Simulation summary

TlMnCl3 (Pnma)
functional: r²SCAN+U+rVV10
conduction-band effective mass: 0.59 m_e

Mo1 O6 Ti1 Zr1 (Pc)
functional: r²SCAN+U
magnitude of the Ti quadrupole coupling constant: 13.9 MHz
highest zero-field quadrupole resonance frequency of the Ti nuclei: 2.91 MHz
principal EFG component Vzz at the Mo site: -10.7 ×10²¹ V/m²
EFG asymmetry parameter η at the Mo site: 0.23
magnitude of the Mo quadrupole coupling constant: 5.70 MHz
highest zero-field quadrupole resonance frequency of the Mo nuclei: 1.69 MHz

SrAu9Sn2 (R-3m), 119Sn Mössbauer spectrum
functional: r²SCAN
chemical isomer shift of tin relative to SnO2 or CaSnO3: 2.98 mm/s
nuclear quadrupole splitting of Sn: 0.10 mm/s
principal EFG component Vzz at the Sn site: -1.15 ×10²¹ V/m²
EFG asymmetry parameter η at the Sn site: 0.28

Cu2 H6 Mg1 Sr1 (C2/c)
functional: r²SCAN
Bader partial charge averaged over Sr sites: 1.50 e
Bader partial charge averaged over Mg sites: 1.68 e
Bader partial charge averaged over Cu sites: 0.21 e
Bader partial charge averaged over H sites: -0.60 e